Computed values

[r²SCAN] Y₃PSe₂, (101̄0)-oriented film, roughly 14 Å in thickness, a {211} face of the cubic parent, outermost yttrium substituted with lanthanum: WF = 2.66 eV
[GGA-PBEsol] ordered Fe₄NiIn₀.₅Ga₁.₅ in Pm: density of states N(E) averaged over approximately E_F ± 0.4 eV = 0.589 states/eV per atom, spin polarization P close to the Fermi level = -2.87 %, largest local magnetic moment (spin contribution) = 2.280 μB, Fe₄NiGa₂–Fe₄NiIn₂ mixing energy (R3̄m endmembers as reference) = 15.48 meV per atom
[HISS] BaAgCuSb2, (100) film, about 7 Å thick (on the ordered crystal's own axes), with Co for the outermost Cu (remark: doubtful): WF = 4.03 eV
[HSE] Pb7S3Se4 in C2/m, neutral S vacancy (site 2 of 2), 42-atom cell, from the pure elements: formation energy E_f = 2.28 eV
[vdW-DF2] V₂Ir₉Zn in P4/mmm, Ti_{V} defect, substituted fraction x = 1/8 (remark: doubtful: it includes the strain energy of another functional's geometry): ΔE_sub = -0.94 eV
[GGA-PBEsol] ordered Na₀.₂₅Li₀.₇₅BeSb in I4mm: conduction-band effective mass = 0.57 m0
[r²SCAN] CrNi₆Sn in P4/mmm, Mn_{Cr} defect, substituted fraction x = 1/4 (remark: doubtful: the cells may be in different spin or electronic states, so their differences needn't come from the stated change): density of states N(E) averaged over approximately E_F ± 0.4 eV = 0.882 states/eV per atom, spin polarization P close to the Fermi level = 6.15 %, net magnetic moment of the simulation cell (spin only) = 19.87 μB
[r²SCAN] Rb₂CaZn₂S₄ in C2/m: conduction-band effective mass = 0.30 m0
[LDA] NpCu₂Ge₂(100) slab in I4/mmm, 4.0-Å-thick slab: WF = 4.42 eV
[r²SCAN] Ag2MnGeS4 in I-4, neutral Cu interstitial, 32-atom cell, from the pure elements: formation energy E_f = 1.53 eV
[r²SCAN] PdAuCu₂Sn₂ in Imma: average distance between Au and its 9 nearest neighbours = 2.768 Å
[rVV10] Hf₂ZrSn₂Se₁₀ in P1̄: density of states N(E) averaged over approximately E_F ± 0.4 eV = 0.311 states/eV per atom